First-principles data

## Li<sub>4</sub>NiN<sub>2</sub> (Immm)
r2SCAN meta-GGA results
remark: not the ground state
calculated density: 2.208 g/cm³
mean nearest-neighbour distance: 1.907 angstrom
lattice constant a: 3.445 angstrom
b-axis length: 5.154 angstrom

## Li<sub>2</sub>AgF<sub>3</sub> (P-3m1), external pressure of 6 GPa
LAK results
strong optical absorption onset E<sub>onset</sub> at 10 μm⁻¹: 4.511 eV
optical reflectivity at a wavelength of 589 nm: 6.791 %
n(589 nm): 1.705
Im(ñ) at 589 nm: 0.000
n(193 nm): 1.627
Im(ñ) at 193 nm: 0.607

## Hf<sub>2</sub>CoCu<sub>3</sub>Al<sub>2</sub> (P3m1)
r2SCAN meta-GGA results
atomic volume: 14.7 Å³ per atom

## Pu<sub>2</sub>O<sub>2</sub>S (P-3m1)
TASK results
magnetic moment per atom: 2.00 Bohr magnetons per atom

## MgZnGa2Al2O8 (Imm2), -1.5% biaxial strain in the (001) plane, other dimensions held
SevenNet-l3i5 (machine-learned potential) results
strain energy: 5.695 meV per atom
half-trace of the in-plane stress tensor (compression negative): -6.126 GPa

## C<sub>10</sub>H<sub>6</sub>Br<sub>2</sub>AgI<sub>4</sub>N<sub>2</sub> (P-1), external pressure of 3 GPa
HSE06+D3(BJ) results
calculated E<sub>g</sub>: 0.00 eV

## BAl6P2As5 (Imm2), -0.5% biaxial strain in the (001) plane
TASK results
calculated E<sub>g</sub>: 1.31 eV

## Hf<sub>3</sub>NbC<sub>2</sub>N<sub>2</sub> (R-3m)
r2SCAN meta-GGA results
calculated density: 12.09 g/cm³
mean nearest-neighbour distance: 2.246 angstrom
lattice constant a: 3.211 angstrom
cell length c: 31.40 angstrom
Nb-site bond length averaged over the 6 nearest neighbours: 2.266 angstrom